Crystal	Space group	Case	Theory	Result
osmium(IV) oxide	P4_2/mnm	-	time-dependent r²SCAN	main EELS peak energy (TDDFT) 31.2 eV
InZnLiAsP	Pmm2	-	evGW0	calculated band-gap energy 1.28 eV
SnRb2Te4	Pnma	(001) slab	r²SCAN+rVV10	surface energy σ 0.30 J/m²
LaSr2GeN	Pnma	-	r²SCAN	formation energy from the elements -0.95 eV per atom